Simulation summary

We ran r2SCAN on a Ga atom (bonded to 4 O; 2.67 Å from the defect) at interstitial H (charge -1; as a hydroxyl; nearest metals Ga at 2.4 Å, Zn at 2.5 Å, Ga at 2.7 Å, In at 2.9 Å and Zn at 3.0 Å) in amorphous InGaZnO4 with a low mass density of 5.53 g cm⁻³ (remark: such values missed their lab check; a learned potential made the glass; metals trap two of the electrons, and in HSE06 such forms are almost never as stable as charge +1; includes a lasting rearrangement of the glass) and found that its quadrupole coupling C_Q of ⁷¹Ga is -16.3 MHz and its field-gradient asymmetry η is 0.63. When the decomposition CH3CHCH* → CH3CCH* + H* over Ni-terminated δ-Ni2Si(100), indexed with b < a < c is calculated with harmonic transition-state theory on optB88-vdW//rev-vdW-DF2 (remark: the same calculation in rev-vdW-DF2 missed its lab check on barriers), the log10 of the forward rate constant in s⁻¹ (200 °C) is 2.1, the log10 of the forward rate constant in s⁻¹ (300 °C) is 4.0, the log10 of the forward rate constant in s⁻¹ (400 °C) is 5.3 and the log10 of the backward rate constant in s⁻¹ (300 °C, per site at unit coverages) is 6.8. We ran LAK ΔSCF on r2SCAN geometries on an O atom (neighbours Ga at 1.87 Å (which has 4 O), Ga at 1.99 Å (4 O), Zn at 2.06 Å (4 O), Zn at 2.12 Å (4 O); 2.55 Å from the defect) at an O vacancy holding one H (charge +1; as H on metal; the missing O was bonded to 2 In, 1 Ga and 1 Zn; nearest metals In at 2.1 Å, Zn at 2.2 Å, In at 2.2 Å, Ga at 2.5 Å and Zn at 3.0 Å) in amorphous indium gallium zinc oxide with an atomic ratio of In:Ga:Zn = 2:1:1 (remark: not checked against measurements; a learned potential made the glass; without the cell's charged background, about 0.2 eV higher per unit of positive charge) and found that its core-level O 1s binding-energy shift (relative to its element's mean in the defect-free film) is 0.84 eV. When the etch reaction Ru(s) + 4 CO(g) → Ru(CO)4(g) of solid ruthenium (P63/mmc) is calculated with r2SCAN+rVV10, the overall reaction energy per atom removed is -2.05 eV. When Si–H bond cleavage in Si(OH)F2-H by OH⁻ in aqueous solution (3 further explicit waters, etchant at 1 mol/L, associative path) is calculated with r2SCAN-D4/SMD//B3LYP-D4 (remark: this method missed its lab check), the Gibbs energy of the product complex relative to the separated reactants (25 °C) is -140.0 kJ/mol. We ran ωB97M-V//PBE0-D3(BJ) on the gas-phase reaction TaF4(SH) → TaF4 + SH (remark: not checked against measurements) and found that its bond dissociation enthalpy at 298 K is 324.3 kJ/mol, its Gibbs energy of reaction at 298 K and 1 bar is 279 kJ/mol, its Gibbs energy of reaction at 500 K and 1 bar is 248 kJ/mol and its Gibbs energy of reaction at 700 K and 1 bar is 217 kJ/mol. We ran RPBE-D3//r2SCAN+rVV10 on H2S adsorbed on bare tetragonal SrTiO3(001), SrO-ended (coverage 0.83 per nm², reacted: split into SH (on Sr) and H (on O), 1 S-H bond opened) (remark: not checked against measurements; the real surface's reconstruction is left out; other products may be lower) and found that its reactive adsorption energy from the gas (negative if exothermic) is -1.94 eV. We ran rev-vdW-DF2 on tBuNH2 adsorbed on bare NiSi(010), in the setting Pnma, whose b is the shortest axis (coverage 0.89 per nm², intact) (remark: not checked against measurements; the thin slab distorts; the surface is metastable, as it has a lower form) and found that its adsorption energy (negative if bound) is -1.58 eV. We ran r2SCAN+rVV10 on rutile TiO2 with 4 Mg for Ti and 8 Ta for Ti in 12 formula units (lowest arrangement found, stress-free, space group P42/mnm, the ideal rutile cell's axes a ≤ b) (remark: not checked against measurements) and found that its lattice constant a is 4.709 Å, its lattice constant b is 4.709 Å, its lattice constant c is 3.058 Å and its volume per formula unit is 33.91 Å³. We ran PBEsol+SOC + Landauer transport on the Σ33 (554)[1-10] symmetric tilt grain boundary in bcc W (remark: the same calculation in r2SCAN missed its lab check) and found that its specific resistance is 1.62 fΩ m², its mean electron reflection probability is 56.2 % and its Landauer conductance per area is 0.3461 ×10¹⁵ S/m². When the pre-reaction complex of the gas-phase protolysis SnCl2 + CH3OH → Sn(CH3O)Cl + HCl (singlet) is calculated with ωB97M-V//ωB97X-D3(BJ) (remark: not checked against measurements), the enthalpy at 298 K relative to the separated reactants is -74.0 kJ/mol. We ran rev-vdW-DF2//r2SCAN+rVV10 on Si2Cl6 adsorbate on hydroxylated rutile SnO2(110) with surface densities of 4.7 nm⁻² terminal OH and 4.7 nm⁻² bridging OH (coverage 0.78 per nm², intact) (remark: not checked against measurements; depends on the slab's thickness; at best metastable, as a reacted form is lower in r2SCAN+rVV10) and found that its adsorption energy (negative if bound) is -0.47 eV.